Computed values

Ti15Mn8Co8Ga (space group R3m) | r²SCAN | calculated density: 6.74 g/cm³ | energy relative to competing phases: 49 meV/atom | cohesive energy: 4.54 eV/atom | density of states at the Fermi energy: 0.38 per eV per atom
Ti2Nb6O11 (space group C2/m) | r2SCAN+U | calculated density: 5.85 g/cm³
O2PbTi (space group P2/c, no. 13) | r2SCAN+U+rVV10 | calculated density: 7.70 g/cm³ | energy relative to competing phases: 49 meV/atom | density of states at the Fermi energy: 0.15 per eV per atom
Al3SbTe3 (space group R3m, no. 160) | r²SCAN | calculated density: 4.48 g/cm³ | energy relative to competing phases: 45 meV/atom | cohesive energy: 3.31 eV/atom
BiCrMg2 (space group I4/mmm, no. 139) | r2SCAN+rVV10 | calculated density: 5.81 g/cm³ | energy relative to competing phases: 270 meV/atom | cohesive energy: 2.41 eV/atom | density of states at the Fermi energy: 0.35 per eV per atom
In2GeS5 (space group Pmmn) | r2SCAN+rVV10 | calculated density: 4.28 g/cm³ | energy relative to competing phases: 17 meV/atom | cohesive energy: 3.71 eV/atom
AuMgTi2 (space group Pmmm, no. 47) | r²SCAN | calculated density: 7.64 g/cm³ | energy relative to competing phases: 77 meV/atom | cohesive energy: 3.95 eV/atom | density of states at the Fermi energy: 0.69 per eV per atom
Mo2O9Zn3 (space group P2_1/m, no. 11) | r²SCAN | calculated density: 4.31 g/cm³ | energy relative to competing phases: 8 meV/atom | cohesive energy: 4.87 eV/atom
LiB5O2N4 (space group P-4m2) | r²SCAN | calculated density: 3.29 g/cm³ | energy relative to competing phases: 98 meV/atom | cohesive energy: 6.46 eV/atom
copper monoxide (CuO) (space group P4_2/mmc, no. 131) | r2SCAN+U | calculated density: 6.11 g/cm³ | energy relative to competing phases: 9 meV/atom; vs expt.: CuO (monoclinic, C2/c): density 6.45 g/cm³ (293 K)
CoMn2S3 (space group Cc, no. 9) | r2SCAN+rVV10 | calculated density: 3.69 g/cm³ | energy relative to competing phases: 19 meV/atom | cohesive energy: 4.41 eV/atom
BiNbO3 (space group Pmma, no. 51) | r2SCAN+rVV10 | calculated density: 7.04 g/cm³ | energy relative to competing phases: 141 meV/atom | cohesive energy: 5.74 eV/atom | density of states at the Fermi energy: 0.09 per eV per atom
MnN4VZn3 (space group P-4, no. 81) | r²SCAN | calculated density: 5.60 g/cm³ | energy relative to competing phases: 93 meV/atom | cohesive energy: 3.93 eV/atom | density of states at the Fermi energy: 0.15 per eV per atom
LaCr2Th2N6 (space group I4/mmm) | GGA-PBEsol | calculated density: 9.37 g/cm³ | energy relative to competing phases: 10 meV/atom | density of states at the Fermi energy: 0.39 per eV per atom
PbIn2Se4 (space group Pnma) | r2SCAN+rVV10 | calculated density: 7.06 g/cm³ | energy relative to competing phases: -6 meV/atom | cohesive energy: 3.42 eV/atom
Fe9Hf2Th (space group P6_3/mmc, no. 194) | r²SCAN | calculated density: 10.21 g/cm³ | energy relative to competing phases: 5 meV/atom | cohesive energy: 5.18 eV/atom | density of states at the Fermi energy: 0.59 per eV per atom
manganese monophosphide (MnP) (space group P6_3/mmc, no. 194) | r²SCAN | calculated density: 5.06 g/cm³ | cohesive energy: 3.86 eV/atom | density of states at the Fermi energy: 0.524 per eV per atom; vs expt.: MnP (Pnma): density 5.776 g/cm³ (X-ray)
Os2TaAl (space group P4/mmm) | r²SCAN | calculated density: 16.51 g/cm³ | cohesive energy: 7.53 eV/atom | density of states at the Fermi energy: 0.074 per eV per atom
GeInN3Zn (space group Pna2_1, no. 33) | r²SCAN | calculated density: 6.45 g/cm³ | energy relative to competing phases: 33 meV/atom | cohesive energy: 3.91 eV/atom
tungsten dinitride (WN2) (space group P-6m2, no. 187) | r²SCAN | calculated density: 12.32 g/cm³ | energy relative to competing phases: 108 meV/atom | cohesive energy: 6.21 eV/atom; vs expt.: WN2 (hexagonal): density 7700 kg/m³
SrRu2As2 (space group I4/mmm) | r²SCAN | calculated density: 7.34 g/cm³ | energy relative to competing phases: -117 meV/atom | cohesive energy: 4.79 eV/atom | density of states at the Fermi energy: 0.33 per eV per atom
Heusler AlCo2Hf | r²SCAN | calculated density: 9.80 g/cm³ | energy relative to competing phases: -79 meV/atom | cohesive energy: 5.41 eV/atom | density of states at the Fermi energy: 0.23 per eV per atom
Y2GaP3 (space group P3m1) | r2SCAN+rVV10 | calculated density: 4.30 g/cm³ | energy relative to competing phases: 35 meV/atom | cohesive energy: 5.12 eV/atom | density of states at the Fermi energy: 0.09 per eV per atom
BaCo3Sc (space group P4/nmm, no. 129) | r²SCAN | calculated density: 5.05 g/cm³ | energy relative to competing phases: 233 meV/atom | cohesive energy: 3.98 eV/atom | density of states at the Fermi energy: 0.32 per eV per atom
O2Sc2Sr (space group I4/mmm, no. 139) | r²SCAN | calculated density: 3.42 g/cm³ | energy relative to competing phases: 76 meV/atom | cohesive energy: 5.60 eV/atom | density of states at the Fermi energy: 0.43 per eV per atom
BaVC (space group P4/nmm) | r²SCAN | calculated density: 4.08 g/cm³ | energy relative to competing phases: 68 meV/atom | cohesive energy: 5.12 eV/atom | density of states at the Fermi energy: 0.46 per eV per atom
CFGaO3 (space group Pnma, no. 62) | r2SCAN+rVV10 | calculated density: 3.77 g/cm³ | energy relative to competing phases: -11 meV/atom | cohesive energy: 5.32 eV/atom
As4BaGe2Rh2 (space group P2/m, no. 10), NM calculation | r²SCAN | calculated density: 6.71 g/cm³ | cohesive energy: 3.95 eV/atom | density of states at the Fermi energy: 0.439 per eV per atom
YZrMn2C2 (space group P-4m2) | r2SCAN+rVV10 | calculated density: 5.69 g/cm³ | energy relative to competing phases: 139 meV/atom | cohesive energy: 5.83 eV/atom | density of states at the Fermi energy: 0.35 per eV per atom
In2Sb4SnZn (space group Pc, no. 7) | r2SCAN+rVV10 | calculated density: 5.70 g/cm³ | energy relative to competing phases: 13 meV/atom | cohesive energy: 2.83 eV/atom
MoCoPd3P5 (space group P4/nmm) | r2SCAN+rVV10 | calculated density: 7.20 g/cm³ | energy relative to competing phases: 366 meV/atom | cohesive energy: 4.40 eV/atom | density of states at the Fermi energy: 0.43 per eV per atom
Mn3Pd (space group Pm-3n, no. 223) | r²SCAN | calculated density: 7.64 g/cm³ | energy relative to competing phases: 38 meV/atom | cohesive energy: 3.69 eV/atom | density of states at the Fermi energy: 0.44 per eV per atom